1. ordered In0.2Ga0.2Al0.6P (Imm2), -1% equibiaxial strain in (001): HISS calculated band gap 2.44 eV
2. BaPdO3 (C2/m): DFT-LDA (remark: doubtful: it includes the strain energy of another functional's geometry) formation energy -1.84 eV/atom
3. RbAlBr6 (P1): DFT (PBEsol) volume 38.1 Å³/atom
4. ordered Sn0.5Ge0.25Si0.25 (P3m1), -0.75% equibiaxial strain in (11-20): HSE06 hybrid DFT calculated band gap 0.00 eV
5. ordered PtI0.5Br1.5 (P1), (001) biaxial strain, ε∥ = -3%, ε⊥ = 0: HSE06 hybrid DFT calculated smallest direct gap 2.457 eV
6. MoRu (P-6m2): DFT (PBEsol) lowest optical phonon at the zone centre (negative if imaginary) 139.9 cm⁻¹, resistivity from phonons at 300 K (in the basal plane) 15.10 μΩ cm, resistivity from phonons at 300 K (along c) 16.85 μΩ cm, electron-phonon coupling constant λ 0.714, electrons' mean free path at 300 K 4.417 nm
7. CdGaAsSe (R3m): DFT-LDA (remark: without LO-TO splitting) highest zone-center phonon frequency 260 cm-1
8. Ca2Mg3La (P4/mmm): HSE06 hybrid DFT (remark: doubtful: it includes the strain energy of another functional's geometry) formation energy -0.10 eV/atom
9. ordered Hg0.5Mg0.5C2N2S2 (I-4): r2SCAN meta-GGA (remark: doubtful: two programs disagree under PBEsol) lattice constant c 4.430 Å
10. GaAl2BP4 (Amm2): r2SCAN meta-GGA formation energy -0.43 eV/atom
11. In3Au4Sn (Im-3m): rev-vdW-DF2 density of states within about 0.2 eV of the Fermi level 0.384 states/eV per atom
12. W3CuAl2 (P2/m): DFT (PBEsol) volume 14.6 Å³/atom
13. AsTaO4 (Cmc21): DFT (PBEsol) lowest optical phonon at the zone centre (negative if imaginary) -171.2 cm⁻¹, mean electronic relative permittivity 5.629, long-wavelength refractive index (mean over directions) 2.373
14. ZnAlAsSe (R3m), -1.5% equibiaxial strain in (0001): B3LYP calculated smallest direct gap 2.831 eV
15. karelianite (V2O3), -2.4% equibiaxial strain in (10-10): HSEsol net magnetic moment 0.80 μB/atom
16. K2HfCl2I4 (C2/m): PET-OMat-S+D3(BJ) (machine-learned potential) (remark: without LO-TO splitting) highest zone-center phonon frequency 297 cm-1
17. AgCuF6 (P312), +2.4% shear strain between [11-20] and [1-100]: DFT (PBEsol) largest spin moment on one atom 0.620 μB, energy relative to the unstrained cell 0.545 meV/atom, shear stress 0.607 GPa
18. BeCdSSe (Pmc21): r2SCAN+D3(BJ) (remark: without LO-TO splitting) highest zone-center phonon frequency 579 cm-1
19. Zr2N (I41/amd), +1.5% equibiaxial strain in (001): HSEsol volume 16.2 Å³/atom
20. VRhSb (F-43m), at 2.5 GPa: DFT (PBEsol) density of states within about 0.2 eV of the Fermi level 0.888 states/eV per atom, mean Fermi velocity 1.717 10⁵ m/s, spin polarisation near the Fermi level 99.35 %, largest spin moment on one atom 1.091 μB
21. PtAu2Zn (P4/mmm): r2SCAN meta-GGA density 17.10 g/cm³, mean distance to the nearest neighbour 2.802 Å, lattice constant a 3.962 Å, lattice constant c 4.049 Å, mean distance from the Pt site to its 12 nearest neighbours 2.822 Å
22. Ba2HfS2Te2 (I4/mmm): HSE06 hybrid DFT calculated band gap 0.85 eV
23. RbIF2 (P63/mmc): DFT-LDA volume 25.9 Å³/atom
24. CsCl-type CoGa, shear strain of +4.5% between the [001] and [110] directions: SevenNet-l3i5 (machine-learned potential) lowest optical phonon at the zone centre (negative if imaginary) 209.8 cm⁻¹